DFT results

Within r2SCAN+U, the indium vanadium oxide In2VO5 [Pna2_1, #33] (calculated at 300 K) is found to have a cubic forces at classical thermal displacements percent of harmonic of 16, a four phonon percent of heat carrying phonons scattering of 4 and a tunnelling percent of conductivity of 13.
Within r²SCAN, the barium palladium platinum oxide BaPdPtO6 [P312, #149] (calculated at 600 K) is found to have a cubic forces at classical thermal displacements percent of harmonic of 21, a four phonon percent of heat carrying phonons scattering of 14 and a tunnelling percent of conductivity of 7.
Ga2GeO5 [Pnnm, #58] (calculated at 300 K) was studied in r²SCAN, where its cubic forces at classical thermal displacements percent of harmonic equals 14, its four phonon percent of heat carrying phonons scattering equals 18 and its tunnelling percent of conductivity equals 19.
CoZrSbO6 [P4_2nm, #102] (calculated at 600 K) was studied in r2SCAN+U, where its cubic forces at classical thermal displacements percent of harmonic equals 20, its four phonon percent of heat carrying phonons scattering equals 9 and its tunnelling percent of conductivity equals 21.
Within r²SCAN, the barium calcium silicide BaCaSi [Pnma, #62] (calculated at 300 K) is found to have a cubic forces at classical thermal displacements percent of harmonic of 19, a four phonon percent of heat carrying phonons scattering of 9 and a tunnelling percent of conductivity of 5.
Within r2SCAN+U, ZnCoGeO4 [P4122] (at 300 K) is found to have a cubic forces at classical thermal displacements percent of harmonic of 14, a four phonon percent of heat carrying phonons scattering of 4 and a tunnelling percent of conductivity of 3.
the barium neodymium zinc oxide BaNd2ZnO5 [I4/mcm, #140] (calculated at 600 K) was studied in r²SCAN, where its cubic forces at classical thermal displacements percent of harmonic equals 22, its four phonon percent of heat carrying phonons scattering equals 16 and its tunnelling percent of conductivity equals 33.
the zinc nickel gallium oxide ZnNiGaO4 [C2/c, #15] (calculated at 300 K) was studied in r2SCAN+U, where its cubic forces at classical thermal displacements percent of harmonic equals 15, its four phonon percent of heat carrying phonons scattering equals 3 and its tunnelling percent of conductivity equals 2.
Within r²SCAN, Cu2O [Pn-3m] (at 300 K) is found to have a cubic forces at classical thermal displacements percent of harmonic of 25, a four phonon percent of heat carrying phonons scattering of 27 and a tunnelling percent of conductivity of 6.
Within r²SCAN, the erbium silver tungsten oxide ErAgW2O8 [C2/m, #12] (calculated at 600 K) is found to have a cubic forces at classical thermal displacements percent of harmonic of 20, a four phonon percent of heat carrying phonons scattering of 19 and a tunnelling percent of conductivity of 46.
Within r²SCAN, RuTa2O7F [Cmmm] (at 300 K) is found to have a cubic forces at classical thermal displacements percent of harmonic of 13, a four phonon percent of heat carrying phonons scattering of 8 and a tunnelling percent of conductivity of 4.
Within r²SCAN, cubic perovskite RbMgF3 [Pm-3m, #221] (calculated at 600 K) is found to have a cubic forces at classical thermal displacements percent of harmonic of 25, a four phonon percent of heat carrying phonons scattering of 18 and a tunnelling percent of conductivity of 14.
Within r²SCAN, the iridium fluoride IrF3 [Fd-3m, #227] (calculated at 300 K) is found to have a cubic forces at classical thermal displacements percent of harmonic of 17, a four phonon percent of heat carrying phonons scattering of 25 and a tunnelling percent of conductivity of 15.
Nd4Si2O7Se3 [I4_1/amd, #141] (calculated at 600 K) was studied in r²SCAN, where its cubic forces at classical thermal displacements percent of harmonic equals 20, its four phonon percent of heat carrying phonons scattering equals 27 and its tunnelling percent of conductivity equals 55.
Within r²SCAN, cubic perovskite KZnF3 (calculated at 300 K) is found to have a cubic forces at classical thermal displacements percent of harmonic of 23, a four phonon percent of heat carrying phonons scattering of 25 and a tunnelling percent of conductivity of 13.
Within r²SCAN, the barium phosphide BaP8 [P-1, #2] (calculated at 600 K) is found to have a cubic forces at classical thermal displacements percent of harmonic of 22, a four phonon percent of heat carrying phonons scattering of 10 and a tunnelling percent of conductivity of 11.